Calculated properties

The etch step (*O)SiF3 + CH3F(g) → *OCH3 + SiF4(g) (CH3F breaking the last Si-O back bond; once the site has reacted with 1 HF) on α-quartz SiO2(0001) with 9.7 F per nm² (1.44 nm² cell) was studied in RPBE//r2SCAN+rVV10 (remark: r2SCAN+rVV10 missed its lab check on barriers; a barrierless path may exist; a higher saddle may lie on the way; other bonds change too; the saddle covers only a later part of the step), where its E(TS) − E(adsorbed reactants) equals 3.93 eV, its ΔE‡ measured from the separated reactants equals 3.97 eV and its ΔE_overall (maximum of later-state minus earlier-state energy, incl. desorption) equals 3.97 eV. The ligand transfer F* + SiHCl(CH3)2 → Cl* + SiHF(CH3)2, which hands Cl to a top Si atom (originally bonded to 3 N and 1 F) on β-Si3N4(0001) (θ_F = 6.0 nm⁻², θ_NH = 6.0 nm⁻²) (surface area of 1.50 nm² per cell) was studied in rev-vdW-DF2//r2SCAN+rVV10 (remark: r2SCAN+rVV10 missed its lab check on barriers), where its forward activation barrier starting from the adsorbed reactant equals 2.19 eV, its energy of the TS referenced to the separated reactants equals 1.75 eV, its activation energy of the reverse reaction, measured from the adsorbed products equals 1.93 eV and its max_(i<j) (Ej − Ei) along the reaction path, including desorption equals 2.19 eV. The etch step (*Si)2(*SiBr)SiBr + F(g) → (*Si)2SiBrF + *SiBr• (F• breaking the Si-Si dimer bond) on Si(100)-(2×1), with one Br on each dimer atom (1.18 nm² cell) was studied in RPBE//r2SCAN+rVV10 (remark: r2SCAN+rVV10 missed its lab check on barriers; a barrierless path may exist; a lower path may exist; its electronic state is in doubt; other bonds change too; semilocal DFT tends to lower or remove radicals' barriers; the etchant has already bound at the start; the path was followed in a higher electronic state; the saddle may be that of another motion), where its forward activation energy, relative to the initial state (IS) equals 0.26 eV and its energy of the TS referenced to the separated reactants equals -2.36 eV. The etch step (*Ge)SiH2F → *GeH + SiHF(g) (SiHF leaving) on Ge(111) surface with each topmost Ge atom bonded to one H atom (simulation cell of 1.25 nm²) was studied in RPBE//r2SCAN+rVV10 (remark: r2SCAN+rVV10 missed its lab check on barriers; the products lie above the transition state; the saddle covers only part of the step), where its energy barrier equals 1.80 eV and its ΔE_overall (maximum of later-state minus earlier-state energy, incl. desorption) equals 2.05 eV. The reaction NH2(g) + H* → NH3(g) (abstraction by a radical) at a surface C atom on H-terminated diamond(111) (A = 0.88 nm² per surface cell) was studied in HSE06-D3(BJ)//r2SCAN+rVV10 (remark: r2SCAN+rVV10 missed its lab check on barriers), where its surface reaction barrier from the adsorbed reactant, E_act equals 0.18 eV, its apparent barrier referenced to separated reactants equals 0.03 eV, its reverse reaction barrier relative to the adsorbed product state equals 0.66 eV and its ΔE‡_overall, largest rise from any state to a subsequent one, desorption step included equals 0.22 eV. Within rev-vdW-DF2//r2SCAN+rVV10, the reaction SiH3* → SiH2* + H* (decomposition of an adsorbed fragment; the group's H moves to a surface As atom that is three or more bonds from its site, and its Si atom bonds to a surface Ga atom that is two bonds from its site) at a threefold atom at the trench's edge and the dimer atom that it bears (Ga-SiH3 and As-H) on otherwise clean (001) surface of GaAs in the β2(2×4) structure (A = 2.55 nm² per surface cell) (remark: r2SCAN+rVV10 missed its lab check on barriers) is found to have an activation barrier of 1.63 eV and a ΔE‡_rev of 0.68 eV.